Computed values

NiCl2(10-14) slab, reaction Ni* + 2 Cl* + 2 CH3OH(g) → Ni vacancy + Ni(OCH3)2(g) + 2 HCl(g) at a top Ni atom (originally bonded to 5 Cl), 1.44 nm² cell; ωB97M-V//r²SCAN+rVV10 (remark: r2SCAN+rVV10 missed its lab check on which materials etch); overall reaction energy per atom removed 5.05 eV
CuCl2(001), reaction Cu* + 2 Cl* + HBr(g) → Cu vacancy + CuClBr(g) + HCl(g) at a top Cu atom (originally bonded to 4 Cl), 1.67 nm² cell; rev-vdW-DF2//r²SCAN+rVV10 (remark: r2SCAN+rVV10 missed its lab check on which materials etch; a lower magnetic state may exist; its electronic state is in doubt); overall reaction energy per atom removed 2.56 eV
fluorinated alpha-Al2O3(0001), 15.3 F/nm², reaction Al* + 3 F* + 2 HCOOH(g) → Al vacancy + AlF(HCOO)2(g) + 2 HF(g) at a top Al atom (originally bonded to 3 O and 3 F), 1.37 nm² cell; r²SCAN+rVV10 (remark: this method missed its lab check on which materials etch); overall reaction energy per atom removed 4.62 eV
(-111) surface of β-ZrF4, reaction Zr* + 4 F* + 2 C2H6(g) → Zr vacancy + ZrF2(C2H5)2(g) + 2 HF(g) at a top Zr atom (originally bonded to 6 F), 1.80 nm² cell; RPBE//r²SCAN+rVV10 (remark: r2SCAN+rVV10 missed its lab check on which materials etch); overall reaction energy per atom removed 5.62 eV